{"compound": "bare Ge(100), with buckled dimers (p(2×2))", "system": "1.28 nm² cell", "method": "HSE06-D3(BJ)//r2SCAN+rVV10", "highest occupied level of the slab (relative to vacuum) [eV]": -5.10, "lowest unoccupied level of the slab (relative to vacuum) [eV]": -4.34}
{"compound": "hydroxylated α-cristobalite SiO₂(101) (4.9 OH/nm², single silanols)", "system": "etch step (*O)3SiCl + HCl(g) → (*O)2SiCl2 + *OH (HCl breaking the Si-O back bond), 1.63 nm² cell", "method": "r2SCAN+rVV10", "highest occupied level of the slab (before the step, relative to vacuum) [eV]": -8.23, "lowest unoccupied level of the slab (before the step, relative to vacuum) [eV]": -1.58, "change in the cell's outward dipole (at the transition state, from the surface before the step) [e Å]": -0.11}
{"compound": "amorphous Al2O3 with 7.2 F per nm²", "system": "1.11 nm² cell", "method": "HSE06-D3(BJ)//r2SCAN+rVV10", "remark": "one patch of a glass that a learned potential made; the surface is metastable, as it has a lower form", "highest occupied level of the slab (relative to vacuum) [eV]": -9.13, "lowest unoccupied level of the slab (relative to vacuum) [eV]": -3.47}
{"compound": "amorphous Si3N4 with 4.3 NH2 and 4.3 NH per nm²", "system": "etch step (*N)3Si(NH2) + HF(g) → (*N)3SiF + NH3(g) (HF replacing NH2, with a neighbouring group of the surface as the proton's relay), at the Si that starts bonded to N at 1.72, N at 1.75, N at 1.77 and N at 1.77 Å, whose 1.72 Å bond breaks, 1.16 nm² cell", "method": "r2SCAN+rVV10", "remark": "one patch of a glass that a learned potential made; one site of one small amorphous model; the surface is metastable, as it has a lower form", "highest occupied level of the slab (before the step, relative to vacuum) [eV]": -4.52, "lowest unoccupied level of the slab (before the step, relative to vacuum) [eV]": -0.78}
{"compound": "uncovered GaN (10-10) crystal face", "system": "etch step HF(g) → F (on 1 Ga) + H (on 1 N) (HF splitting its H-F bond, starting over Ga and N), 0.99 nm² cell", "method": "r2SCAN+rVV10", "highest occupied level of the slab (before the step, relative to vacuum) [eV]": -5.88, "lowest unoccupied level of the slab (before the step, relative to vacuum) [eV]": -3.96, "change in the cell's outward dipole (with the products adsorbed, from the surface before the step) [e Å]": -0.25}
{"compound": "amorphous Ta₂O₅ with 4.7 OH per 100 Å² of surface", "system": "inhibitor layer of bis(dimethylamino)dimethylsilane (bound by SiMe2(NMe2)2 + H* → SiC4H12N* + C2H7N), 1.27 nm² cell, 0.8 molecules per nm²", "method": "r2SCAN+rVV10", "remark": "one patch of a glass that a learned potential made; the slab has a lower form", "highest occupied level of the slab (relative to vacuum) [eV]": -5.64, "lowest unoccupied level of the slab (relative to vacuum) [eV]": -2.58}
{"compound": "HF/In₂O₃(111) (bixbyite phase, coverage 1.7 nm⁻², clean starting surface)", "system": "1.78 nm² cell", "method": "r2SCAN+rVV10", "highest occupied level of the slab (relative to vacuum) [eV]": -6.16, "lowest unoccupied level of the slab (relative to vacuum) [eV]": -4.76}
{"compound": "hydroxylated monoclinic ZrO2(-111), with 2.3 terminal OH, 2.3 bridging OH and 2.3 H2O per nm²", "system": "reaction O-H* + HfCl4 → O-HfCl3* + HCl (first ligand exchange), 1.33 nm² cell", "method": "r2SCAN+rVV10", "highest occupied level of the slab (after the step, with any gaseous product gone, relative to vacuum) [eV]": -7.59, "lowest unoccupied level of the slab (after the step, with any gaseous product gone, relative to vacuum) [eV]": -3.14, "change in the cell's outward dipole (after the step, with any gaseous product gone, from the surface before the step) [e Å]": -0.68}
{"compound": "F-terminated β-Ga₂O₃(010) (11.6 F/nm²)", "system": "1.37 nm² cell", "method": "HSE06-D3(BJ)//r2SCAN+rVV10", "remark": "the surface is metastable, as it has a lower form", "highest occupied level of the slab (relative to vacuum) [eV]": -9.83, "lowest unoccupied level of the slab (relative to vacuum) [eV]": -5.24}
{"compound": "GaP(110) (clean surface)", "system": "reaction GaCH3(g) → GaCH3* (adsorption of a growth species), 1.25 nm² cell", "method": "r2SCAN+rVV10", "remark": "its k-points omit Γ, so the gap may be too wide", "highest occupied level of the slab (before adsorption, relative to vacuum) [eV]": -5.79, "lowest unoccupied level of the slab (before adsorption, relative to vacuum) [eV]": -3.92, "highest occupied level of the slab (with the molecule adsorbed, relative to vacuum) [eV]": -5.42, "lowest unoccupied level of the slab (with the molecule adsorbed, relative to vacuum) [eV]": -3.61}
{"compound": "H-covered Si₀.₅Ge₀.₅(100) surface (2×1, 1 H on each dimer atom)", "system": "etch step (*Si)Si(OH)3 + H2O(g) + H2O(g) → *SiH + H2O(g) + Si(OH)4(g) (H2O breaking the last Si-Si back bond, with a second H2O as the proton's relay; once the site has reacted with 2 H2O), at the Si that starts bonded to O at 1.63, O at 1.64, O at 1.65 and Si at 2.36 Å, whose 2.36 Å bond breaks, 1.22 nm² cell", "method": "r2SCAN+rVV10", "remark": "its k-points omit Γ, so the gap may be too wide; one random arrangement of the alloy", "highest occupied level of the slab (before the step, relative to vacuum) [eV]": -5.15, "lowest unoccupied level of the slab (before the step, relative to vacuum) [eV]": -3.36}
{"compound": "amorphous HfO₂ with 6.7 OH per 100 Å² of surface", "system": "full inhibitor layer of pentanenitrile (bound by BuCN + H* → C5H10N*), 1.19 nm² cell, 3.3 molecules per nm²", "method": "r2SCAN+rVV10", "remark": "one patch of a glass that a learned potential made; this layer may not form", "highest occupied level of the slab (relative to vacuum) [eV]": -5.24, "lowest unoccupied level of the slab (relative to vacuum) [eV]": -0.93}
{"compound": "hydrogen-terminated silicon (110) with one Si-H bond per top-layer atom", "system": "etch step (*Si)(*SiH)2SiH + HF(g) + H2O(g) → (*Si)(*SiH)2SiF + H2(g) + H2O(g) (HF replacing H, with H2O as the proton's relay), 1.25 nm² cell", "method": "r2SCAN+rVV10", "remark": "its k-points omit Γ, so the gap may be too wide", "highest occupied level of the slab (before the step, relative to vacuum) [eV]": -5.31, "lowest unoccupied level of the slab (before the step, relative to vacuum) [eV]": -3.23, "highest occupied level of the slab (after the step, with any gaseous product gone, relative to vacuum) [eV]": -5.45}
{"compound": "H-terminated Si(110)", "system": "neutral In atom on Si's site, 1.25 nm² cell", "method": "r2SCAN+rVV10", "remark": "its k-points omit Γ, so the gap may be too wide", "highest occupied level of the slab (with In in the top atomic layer, relative to vacuum) [eV]": -5.25, "lowest unoccupied level of the slab (with In in the top atomic layer, relative to vacuum) [eV]": -5.12, "highest occupied level of the slab (with In in the second atomic layer, relative to vacuum) [eV]": -5.04, "lowest unoccupied level of the slab (with In in the second atomic layer, relative to vacuum) [eV]": -4.92}
{"compound": "hydroxylated anatase TiO2(001), with 4.7 terminal OH per nm²", "system": "1.28 nm² cell", "method": "r2SCAN+rVV10", "highest occupied level of the slab (relative to vacuum) [eV]": -7.97, "lowest unoccupied level of the slab (relative to vacuum) [eV]": -5.15}
{"compound": "Cu2O(100) with 5.6 bridging OH per nm² (a model of copper's native oxide)", "system": "inhibitor layer of bis(dimethylamino)dimethylsilane (bound by SiMe2(NMe2)2 + H* → SiC4H12N* + C2H7N), 1.43 nm² cell, 0.7 molecules per nm²", "method": "r2SCAN+rVV10", "highest occupied level of the slab (relative to vacuum) [eV]": -3.91, "lowest unoccupied level of the slab (relative to vacuum) [eV]": -2.76}